Calculations on a Zn atom (bonded to 4 O; 3.54 Å from the defect) at an O vacancy holding two H (charge +2; as one H on metal and a hydroxyl; the missing O was bonded to 1 In and 3 Zn; nearest metals Zn at 1.7 Å, In at 1.9 Å, Zn at 2.2 Å, Zn at 2.7 Å and In at 3.3 Å) in amorphous In-Zn oxide (In:Zn = 1:2) with LAK on r²SCAN geometries (remark: such values missed their lab check; a learned potential made the glass) yield a ⁶⁷Zn quadrupole coupling constant (C_Q) of -18.0 MHz.
Calculations on Nb-doped In2O3 (Ia-3, 9.5×10²⁰ cm⁻³, 3.12% of In sites substituted) (periodic array of neutral dopants, site beside 6 O, at the undoped r2SCAN lattice, site symmetry 2, no spin-orbit coupling) with HSE06 on r²SCAN geometries (remark: not checked against measurements; another form is close in energy, and other methods may prefer it) yield a doped-to-undoped band velocity ratio at the Fermi surface, corrected for supercell band folding of 0.83, a Bloch spectral weight of the unfolded band at the Fermi level E_F of 77 %, a Nb-projected weight of the band at E_F of 12 % and a Fermi-surface band character from the original atom on the dopant site, before substitution of 1.6 %.
Calculations on MoO2I2/MoSi2(110) (tetragonal phase, Mo/Si-terminated) with detailed balance with unit sticking on rev-vdW-DF2 (remark: this method missed its lab check on binding energies) yield a log10 k_des (s⁻¹) at 200 °C of -28.8, a log10 k_des (s⁻¹) at 300 °C of -20.6 and a log10 k_des (s⁻¹) at 400 °C of -14.9.
Calculations on Ag_{Hf} in ordered Hf0.5Zr0.5O2 in Cmmm with DD-RSH-CAM yield an Ag–O nearest-neighbour bond length for charge +1 of 2.01 Å, an Ag displacement from the ideal lattice site, charge state +1 of 0.00 Å, an Ag–O nearest-neighbour bond length for charge -1 of 2.14 Å, an Ag displacement from the ideal lattice site, charge state -1 of 0.00 Å, an Ag–O nearest-neighbour bond length for charge -2 of 2.16 Å and an Ag displacement from the ideal lattice site, charge state -2 of 0.00 Å.
Calculations on a Si atom (bonded to 4 Si at 2.35 to 2.42 Å; 2.3 Å from the defect's centre; 7.8 Å into the Si from the other interface) at a Si vacancy (charge -1; spin moment 1 μB; 9.3 Å into the Si from the interface) in a stack of Si3N4-covered Si(001) with hybrid DFT (HSE06) (remark: one small model of the interface) yield an IAO atomic charge of silicon in the electronic ground state of -0.01 e.
With transition-state theory on r²SCAN+rVV10, we obtain for the reaction Si-O + NH3 → Si-NH2 + H-O of one molecule with one Si-O bond in a-Y2Si2O7 (at one 1.67 Å bond picked as typical, with the attacked Si bonded to 4 O, and the leaving O to 2 Si at an angle of 123° to the bond) (remark: not checked against measurements; a learned potential made the glass; other bonds change too; may be several orders of magnitude too high; the search is unsure in glasses with a metal; includes the molecule's move from another atom, where it may react more easily; rough, as the saddle's unstable mode wasn't resolved; no tunnelling or back reaction) a log10 rate coefficient (s⁻¹, molecule already at the bond, 25 °C) of 3.6.
With rev-vdW-DF2, we obtain for the band of the antisymmetric C-H stretch of CH3 bonded to N (the lower in wavenumber of 2 such; 6 modes per cell) at the reacting site after the step Ge-O-H* + Hf(NMe2)4 → Ge-O-Hf(NMe2)3* + HNMe2 (earlier: GeCl4 binds at O-H and loses Cl as HCl, then H2O replaces the grafted group's Cl with OH, releasing HCl (three times)) on (101) surface of α-cristobalite SiO2 with 4.9 Q³ silanols/nm² (1.6 nm² cell) (remark: not checked against measurements; the product may have lower forms) a surface-normal component of the infrared intensity per cell of 94 km/mol.
With DFT (r2SCAN), we obtain for Zr segregated to the coincidence interface between Ru(0001) and Ta-terminated TaN(0001) in the WC structure (substituting on the most compressed Ru site, one solute atom per 1.01 nm², matched at 16:13 surface cells, rotated by 13.9°, TaN strained by 2.2% and 2.2%) (remark: not checked against measurements; an idealized interface, with no sites tried inside the TaN) a segregation energy from substitutional solution in bulk ruthenium (negative when the solute is bound) of 0.23 eV.
With DFT (r2SCAN), we obtain for the (Va_{O} + H_{i}) complex in α-quartz GeO2 in P3_121 (charge -1) (remark: such values missed their lab check) an initial-state O 1s core-level shift (CLS) in binding energy vs. pristine bulk, mean over 2 atoms 3.4 Å from the defect centre of -0.79 eV, an initial-state O 1s core-level shift (CLS) in binding energy vs. pristine bulk, mean over 2 atoms 3.8 Å from the defect centre of -1.13 eV, an initial-state O 1s core-level shift (CLS) in binding energy vs. pristine bulk, mean over 2 atoms 4.2 Å from the defect centre of -0.73 eV and an initial-state O 1s core-level shift (CLS) in binding energy vs. pristine bulk, mean over 2 atoms 4.5 Å from the defect centre of -0.88 eV.
Calculations on Ir on Ga's site in CuAu-I ordered InGaAs2 in P-4m2 (In and Ga in alternate (001) planes (the real alloy is mostly random), charge +2, atom: As with 1 Ir at 2.37 Å, 1 Ga at 2.56 Å and 2 In at 2.70 Å, 2.4 Å from the defect) with PBEsol ΔSCF on r²SCAN geometries (remark: such values missed their lab check; one k-point can split like atoms by about 0.3 eV; less sure, as charge may have moved towards the hole) yield an As 3d core-electron binding energy shift (ΔCEBE) relative to the pristine lattice of 0.56 eV.
With DFT (r2SCAN), we obtain for Mn diffusion along the (11-21)[1-100] symmetric tilt grain boundary in hcp Ru (remark: this method missed its lab check) a segregation energy from the energetically most favorable site in bulk ruthenium (negative if exothermic) of -0.37 eV.
Calculations on the recoil ejection of MoF from the surface of initially bare Mo(100), then modified (added F: 2.5 per nm²) (kick along the outward normal to the group MoF as a whole with ligands that it shared with its neighbours, which has 9 Mo-Mo and 1 F-Mo bonds to the surface and whose Mo lies 1.67 Å below the highest atom, 0.79 nm² cell at 0 K) with DFT (r2SCAN) (remark: this method missed its lab check on differences between elements' cohesive energies) yield an unrelaxed removal energy of neutral MoF (all atoms fixed) of 7.42 eV.